We ran DFT (r2SCAN) on CdSSeZn in Pmm2 and found that its lowest optical-branch frequency at the BZ center (negative for an imaginary mode) is 61.86 1/cm, its average electronic part of the relative permittivity is 6.007, its mean phonon thermal conductivity κ_ph at a temperature of 300 K is 9.475 W/(m·K), its average κ_L at 300 K (isotopically pure) is 9.746 W/(m·K) and its n_avg (long-wavelength limit, mean over directions) is 2.451.
When Cd2Cs2SnTe4 in C2/m (-3% uniaxial strain along [100]) is calculated with DFT (LDA), the atomic volume is 34.0 Å³/atom.
When SSe2Sr3 in P-3m1 is calculated with DFT (LDA), the incompressibility is 53 GPa.
In experiments on unstrained NbRh (L1_0, P4/mmm), the band gap is 0 eV (a metal, no gap). We ran hybrid DFT (HSE06) on NbRh in P4/mmm (+3.6% shear strain between [100] and [001]) and found that its calculated band-gap energy is 0.00 eV.
We ran DFT-PBEsol on Al4NP3 in Amm2 and found that its ΔH_f is -0.59 eV/atom.
We ran PET-OMat-S (machine-learned potential) on BiSbSc2 in P63/mmc (at 1 GPa) and found that its lowest optical-branch frequency at the BZ center (negative for an imaginary mode) is 54.14 1/cm.
We ran rMS-RPBEl on HfNi2B2 in I4/mmm and found that its ΔH_f is -0.67 eV/atom.
When HfSbZn in P4/nmm is calculated with PET-OMat-S (machine-learned potential) (remark: without LO-TO splitting), the ω_max(Γ) is 183 1/cm.
When Ge2BiGaSe5 in Cm (on the lattice of Ge2BiSbSe5) is calculated with DFT-PBEsol (remark: without LO-TO splitting), the ω_max(Γ) is 226 1/cm.
We ran DFT-PBEsol on Ca2LaNiSr in P4/mmm (-0.75% biaxial strain in the (100) plane) and found that its lowest optical-branch frequency at the BZ center (negative for an imaginary mode) is 56.08 1/cm.
We ran DFT (r2SCAN) on AuGaGdZn2 in I-4m2 (remark: without LO-TO splitting) and found that its ω_max(Γ) is 248 1/cm.
We ran hybrid DFT (HSE06) on Ge7SiW4 in Imm2 and found that its ΔH_f is 0.01 eV/atom.
We ran DD-RSH-CAM on CN2O2Y2 in P-3m1 (-3% biaxial strain in the (0001) plane) and found that its calculated band-gap energy is 6.38 eV.
When Au2Cu9Ga in P-3m1 is calculated with optPBE-vdW, the DOS within ~0.4 eV of E_F is 0.318 states/eV per atom.
When AsO10SbTa2 in P-4 is calculated with rMS-RPBEl (remark: doubtful), the hole eff. mass (directional harmonic avg.) is 3.100 m₀.
We ran DFT (r2SCAN) on Mg2Sn3 in R-3m and found that its ΔH_f is 0.03 eV/atom.
When CoPt3Si8 in Pm-3m is calculated with MACE-MPA-0 (machine-learned potential) (remark: without LO-TO splitting), the ω_max(Γ) is 334 1/cm.
When F6NO2Pt in Cmmm (at 1.5 GPa) is calculated with r²SCAN+D3(BJ), the cell parameter a is 6.429 Å, the unit cell dimension b is 6.816 Å, the c lattice constant is 5.486 Å, the mass density is 4.905 g/cc and the average distance from each atom to its closest neighbor is 1.658 Å.
We ran SCAN+rVV10 on Al2LuN3 in Imm2 and found that its hole eff. mass (directional harmonic avg.) is 1.512 m₀.
When SnSi3 in P3m1 (at 1 GPa) is calculated with AM05, the atomic volume is 23.1 Å³/atom.
When rutile O2V (at 5 GPa) is calculated with DFT (r2SCAN), the relative volume change is -1.921 %.
When Ni2Si2Y in I4/mmm (+2% biaxial strain in the (110) plane) is calculated with DFT (r2SCAN) (remark: without LO-TO splitting), the ω_max(Γ) is 357 1/cm.
We ran DFT-PBEsol on Al5NP3Sb in R3m (remark: without LO-TO splitting) and found that its ω_max(Γ) is 656 1/cm.
When InIr2Ti in I4/mmm (on the lattice of HfIr2In) is calculated with DFT (LDA), the DOS within ~0.2 eV of E_F is 0.301 states/eV per atom and the average band velocity magnitude at E_F is 6.583 10⁵ m/s.